Calculated properties

| compound | space group | method | r2SCAN gap without the coupling [eV] |
|---|---|---|---|
| CrTlCsO4 | P2_1/m | r2SCAN | 2.71 |
| Sc2CaBaF10 | I4/mmm | r2SCAN | 6.74 |
| C14H14BrFO | P1 | r2SCAN | 3.46 |
| NH4N2SO2F5 | P2_1/m | r2SCAN | 4.30 |